First-principles data

compound, symmetry, case, method, strain component in the direction normal to (11-20) [%]
GaInNAs, R3m, +1% biaxial strain parallel to (11-20), DFT (PBEsol), -1.212